Computed values

O4 Pt1 S1 in P4_2/m / r²SCAN / Pt c-axis RMS displacement at 298 K: 0.070 angstrom / 298 K rms displacement ⟨u_⊥c²⟩^(1/2) of platinum atoms: 0.090 angstrom / S c-axis RMS displacement at 298 K: 0.067 angstrom / 298 K rms displacement ⟨u_⊥c²⟩^(1/2) of sulfur atoms: 0.092 angstrom / O c-axis RMS displacement at 298 K: 0.093 angstrom / 298 K rms displacement ⟨u_⊥c²⟩^(1/2) of oxygen atoms: 0.108 angstrom
Ca(N3)2·2H2O in P2_1/c / r2SCAN+rVV10 / root-mean-square displacement of calcium atoms along a at 298 K: 0.092 angstrom / u_rms(Ca) along b at 298 K: 0.100 angstrom / Ca c-axis RMS displacement at 298 K: 0.114 angstrom / root-mean-square displacement of oxygen atoms along a at 298 K: 0.109 angstrom / u_rms(O) along b at 298 K: 0.122 angstrom / O c-axis RMS displacement at 298 K: 0.123 angstrom
Cs2UO2Se2 in C2/m / r2SCAN+rVV10 / root-mean-square displacement of cesium atoms along a at 298 K: 0.132 angstrom / u_rms(Cs) along b at 298 K: 0.142 angstrom / Cs c-axis RMS displacement at 298 K: 0.143 angstrom / root-mean-square displacement of uranium atoms along a at 298 K: 0.103 angstrom / u_rms(U) along b at 298 K: 0.088 angstrom / U c-axis RMS displacement at 298 K: 0.110 angstrom
Pd1 Se3 Sn1 in C2/m / r2SCAN+rVV10 / root-mean-square displacement of palladium atoms along a at 298 K: 0.136 angstrom / u_rms(Pd) along b at 298 K: 0.091 angstrom / Pd c-axis RMS displacement at 298 K: 0.114 angstrom / root-mean-square displacement of tin atoms along a at 298 K: 0.148 angstrom / u_rms(Sn) along b at 298 K: 0.100 angstrom / Sn c-axis RMS displacement at 298 K: 0.128 angstrom
LaTeF in P63/mmc / r²SCAN / La c-axis RMS displacement at 298 K: 0.090 angstrom / 298 K rms displacement ⟨u_⊥c²⟩^(1/2) of lanthanum atoms: 0.079 angstrom / Te c-axis RMS displacement at 298 K: 0.083 angstrom / 298 K rms displacement ⟨u_⊥c²⟩^(1/2) of tellurium atoms: 0.094 angstrom / F c-axis RMS displacement at 298 K: 0.108 angstrom / 298 K rms displacement ⟨u_⊥c²⟩^(1/2) of fluorine atoms: 0.097 angstrom
Ga1 La1 O1 S2 in Pbcm / r²SCAN / root-mean-square displacement of lanthanum atoms along a at 298 K: 0.089 angstrom / u_rms(La) along b at 298 K: 0.079 angstrom / La c-axis RMS displacement at 298 K: 0.093 angstrom / root-mean-square displacement of gallium atoms along a at 298 K: 0.075 angstrom / u_rms(Ga) along b at 298 K: 0.082 angstrom / Ga c-axis RMS displacement at 298 K: 0.082 angstrom
ordered Mg0.5Zn0.5O in Pmc2_1 / r²SCAN / root-mean-square displacement of oxygen atoms along a at 298 K: 0.080 angstrom / u_rms(O) along b at 298 K: 0.079 angstrom / O c-axis RMS displacement at 298 K: 0.083 angstrom
Ca2 In1 O6 Sb1 in P2_1/c / r²SCAN / root-mean-square displacement of antimony atoms along a at 298 K: 0.054 angstrom / u_rms(Sb) along b at 298 K: 0.052 angstrom / Sb c-axis RMS displacement at 298 K: 0.054 angstrom / root-mean-square displacement of oxygen atoms along a at 298 K: 0.082 angstrom / u_rms(O) along b at 298 K: 0.082 angstrom / O c-axis RMS displacement at 298 K: 0.086 angstrom
Al1 Co1 Mn1 O4 in P4_122 / r2SCAN+U / O c-axis RMS displacement at 298 K: 0.071 angstrom / 298 K rms displacement ⟨u_⊥c²⟩^(1/2) of oxygen atoms: 0.067 angstrom
ordered InAs0.75P0.25 in Pmm2 / r2SCAN+rVV10 / root-mean-square displacement of phosphorus atoms along a at 298 K: 0.098 angstrom / u_rms(P) along b at 298 K: 0.100 angstrom / P c-axis RMS displacement at 298 K: 0.102 angstrom
Cl3 Ti1 in C2/c / r2SCAN+U+rVV10 / root-mean-square displacement of titanium atoms along a at 298 K: 0.116 angstrom / u_rms(Ti) along b at 298 K: 0.112 angstrom / Ti c-axis RMS displacement at 298 K: 0.137 angstrom / root-mean-square displacement of chlorine atoms along a at 298 K: 0.138 angstrom / u_rms(Cl) along b at 298 K: 0.135 angstrom / Cl c-axis RMS displacement at 298 K: 0.145 angstrom
Cs5CdNi4F15 in P63/mmc / r2SCAN+U / F c-axis RMS displacement at 298 K: 0.116 angstrom / 298 K rms displacement ⟨u_⊥c²⟩^(1/2) of fluorine atoms: 0.121 angstrom